| formula | symmetry | functional | density of states within about 0.2 eV of the Fermi level [states/eV per atom] | spin polarisation near the Fermi level [%] | largest spin moment on one atom [μB] |
|---|---|---|---|---|---|
| cubic Cu₃Mo | Pm3̄n | optB88-vdW | 0.776 | -25.77 | 1.929 |